Computed values

Q: What does r2SCAN give for ZnAlSbTe in R3m (remark: the doped crystal may be unstable)?
A: The r2SCAN λ_ep at 0.1 e⁻/atom doping is 0.64, the Allen-Dynes logarithmic average frequency ω_ln for n-type doping of 0.1 carriers per atom, calculated with r2SCAN is 8.6 meV, the r2SCAN superconducting transition temperature from anisotropic theory with 0.1 added electrons per atom is 2.4 K and the T_c at 0.1 e/atom electron doping (r2SCAN) is 2.3 K.

Q: What does r2SCAN give for In2Se3 (indium(III) selenide) in P-3m1?
A: The r2SCAN λ_ep at 0.1 e⁻/atom doping is 0.30, the Allen-Dynes logarithmic average frequency ω_ln for n-type doping of 0.1 carriers per atom, calculated with r2SCAN is 11.9 meV, the r2SCAN superconducting transition temperature from anisotropic theory with 0.1 added electrons per atom is 0.0 K and the T_c at 0.1 e/atom electron doping (r2SCAN) is 0.0 K.

Task: estimate the r2SCAN result for LiSrAs in Pnma (remark: the doped crystal may be unstable).
Answer: r2SCAN λ_ep at 0.1 e⁻/atom doping 0.40, Allen-Dynes logarithmic average frequency ω_ln for n-type doping of 0.1 carriers per atom, calculated with r2SCAN 13.1 meV, r2SCAN superconducting transition temperature from anisotropic theory with 0.1 added electrons per atom 0.8 K and T_c at 0.1 e/atom electron doping (r2SCAN) 0.6 K

Q: What does r2SCAN give for Bi2O2S in I4/mmm?
A: The r2SCAN λ_ep at 0.1 e⁻/atom doping is 0.66, the Allen-Dynes logarithmic average frequency ω_ln for n-type doping of 0.1 carriers per atom, calculated with r2SCAN is 16.1 meV, the r2SCAN superconducting transition temperature from anisotropic theory with 0.1 added electrons per atom is 5.2 K and the T_c at 0.1 e/atom electron doping (r2SCAN) is 5.0 K.

Task: estimate the r2SCAN result for La2PbSe4 in I-42d.
Answer: r2SCAN λ_ep at 0.1 e⁻/atom doping 0.70, Allen-Dynes logarithmic average frequency ω_ln for n-type doping of 0.1 carriers per atom, calculated with r2SCAN 6.9 meV, r2SCAN superconducting transition temperature from anisotropic theory with 0.1 added electrons per atom 2.4 K and T_c at 0.1 e/atom electron doping (r2SCAN) 2.6 K

Task: estimate the r2SCAN result for BaP3 in C2/m.
Answer: r2SCAN λ_ep at 0.1 e⁻/atom doping 2.38, Allen-Dynes logarithmic average frequency ω_ln for n-type doping of 0.1 carriers per atom, calculated with r2SCAN 8.6 meV, r2SCAN superconducting transition temperature from anisotropic theory with 0.1 added electrons per atom 20.1 K and T_c at 0.1 e/atom electron doping (r2SCAN) 20.1 K

Q: What does r2SCAN give for AlTe in P63/mmc?
A: The r2SCAN λ_ep at 0.1 e⁻/atom doping is 0.85, the Allen-Dynes logarithmic average frequency ω_ln for n-type doping of 0.1 carriers per atom, calculated with r2SCAN is 10.2 meV, the r2SCAN superconducting transition temperature from anisotropic theory with 0.1 added electrons per atom is 5.8 K and the T_c at 0.1 e/atom electron doping (r2SCAN) is 5.8 K.

Q: What does r2SCAN give for LaBiTe in Pnma?
A: The r2SCAN λ_ep at 0.1 e⁻/atom doping is 0.67, the Allen-Dynes logarithmic average frequency ω_ln for n-type doping of 0.1 carriers per atom, calculated with r2SCAN is 7.8 meV, the r2SCAN superconducting transition temperature from anisotropic theory with 0.1 added electrons per atom is 2.9 K and the T_c at 0.1 e/atom electron doping (r2SCAN) is 2.7 K.